Computed values

LDA gives CeRuCo (Imma) a magnetic moment of 0.15 μ_B/atom. PBEsol+SOC predicts that MnFeGe (P63/mmc) has a magnetic moment of 0.90 μ_B/atom. BEEF-vdW predicts that Mn3Co4Ge (Cmmm) has a magnetic moment of 1.64 μ_B/atom. LDA predicts that P3-type NaVS2 (-2% strain applied along the [11-20] axis) (remark: not the ground state) has a magnetic moment of 0.50 μ_B/atom. r²SCAN gives Pt5Ni (Cmmm) a magnetic moment of 0.36 μ_B/atom. v2-sregTM predicts that MnPt4Ni5 (P4/m) has a magnetic moment of 0.82 μ_B/atom. PBEsol predicts that KCoF3 (P4/mmm) (+1.5% uniaxial strain along [001]) has a magnetic moment of 0.00 μ_B/atom. HSE06 gives Rb3CrO8 (I-42m) (same cell size and shape as K3CrO8) a magnetic moment of 0.08 μ_B/atom. r²SCAN predicts that Zr2TaMn3 (P4/mmm) (+0.8% strain applied along the [001] axis) has a magnetic moment of 0.90 μ_B/atom. PBEsol gives B2 UBi a magnetic moment of 1.45 μ_B/atom. PBEsol predicts that MnFe5PtNi (Amm2) has a magnetic moment of 2.19 μ_B/atom. r²SCAN gives CaFeAgSi2 (I-4m2) (remark: not the ground state) a magnetic moment of 0.60 μ_B/atom. PBEsol gives GdY3Cu2O8 (Amm2) (-1% strain applied along the [010] axis) a magnetic moment of 0.50 μ_B/atom. r²SCAN gives Li2MnSnSe4 (I-4) ((110)-plane biaxial strain: -1.5%) a magnetic moment of 0.00 μ_B/atom. HSE06 gives FeBiO4 (I4_1/a) (under 6 GPa) (remark: doubtful: the result may owe much to the strain of another method's geometry) a magnetic moment of 0.51 μ_B/atom. r²SCAN predicts that ZrFe4Al8 (I4/mmm) (under 5 GPa) has a magnetic moment of 0.46 μ_B/atom. PBEsol gives TiFe4Ir (F-43m) a magnetic moment of 1.13 μ_B/atom. LDA gives Mn4FeIr3 (I4/mmm) a magnetic moment of 1.80 μ_B/atom. r²SCAN gives MgMnRu2 (R-3m) a magnetic moment of 0.00 μ_B/atom. HSE06 gives C12H20CoN2O12 (C2/m) a magnetic moment of 0.06 μ_B/atom. r²SCAN gives V4Pd4AgAu3 (C2) a magnetic moment of 0.56 μ_B/atom. rev-vdW-DF2 gives WVS2Te2 (P-6m2) (ferromagnetic (10-10) planes stacked antiferromagnetically) a magnetic moment of 0.00 μ_B/atom. HSE06 predicts that AlCrNi2C (P4/mmm) has a magnetic moment of 0.32 μ_B/atom. BEEF-vdW predicts that Fe5Al3 (Cmmm) (uniaxial strain ∥ [001]: +1.5%, transverse dimensions constant) has a magnetic moment of 0.94 μ_B/atom. HSE06 gives Mn4Ir3PtSn4 (P-43m) (spin arrangement: tetrahedral) a magnetic moment of 0.00 μ_B/atom. r2SCAN+D3(BJ) predicts that TiVPtS6 (Cm) (under biaxial strain of -3% in the (010) plane, other dimensions fixed) has a magnetic moment of 0.11 μ_B/atom. PBEsol gives AgSmS2 (R-3m) a magnetic moment of 1.25 μ_B/atom. WC gives TiAlO3 (Pnma) (+4.5% biaxial strain in the (001) plane) a magnetic moment of 0.20 μ_B/atom. HSE06 predicts that Rb2CoF4 (I4/mmm) (spins alternating (110) planes) has a magnetic moment of 0.00 μ_B/atom. r²SCAN predicts that ZrNb3CrN5 (R3m) has a magnetic moment of 0.25 μ_B/atom. r²SCAN predicts that Mn4Ir2Co (R-3m) has a magnetic moment of 2.25 μ_B/atom. rev-vdW-DF2 predicts that tetragonal BiFeO3 (-1.2% strain applied along the [110] axis) has a magnetic moment of 0.00 μ_B/atom. In experiments on BiFeO3 (perovskite), the saturation moment per atom is 0.01 μB (in a saturating field, 5 K, weak ferromagnetism of canted antiferromagnet, epitaxial film, SQUID magnetometry).